Computed values

Formula, Functional, Remark, Nearest-neighbour P–Mo distance in charge state +1 [angstrom], Bader net charge on phosphorus in charge state +1 [e], Total spin magnetisation (q = 0) [μ_B], Nearest-neighbour P–Mo distance in charge state 0 [angstrom], Bader net charge on phosphorus in charge state 0 [e], Total spin magnetisation (q = -1) [μ_B]
substitutional P at one S site next to a vacant S site in the same S plane of freestanding single-layer 2H-MoS2, HSE06, "such sites, shapes and spins missed their lab check", 2.34, -0.40, 1, 2.35, -0.43, 0.0